Task: estimate the DFT (r2SCAN) result for SrCuS2 in Cmcm.
Answer: elastic shear modulus 23.9 GPa, tensile modulus 62.2 GPa, lateral contraction ratio ν 0.30, D_calc 3.88 g/cm3, bulk modulus −V(∂P/∂V) 47.8 GPa and universal elastic anisotropy index 2.9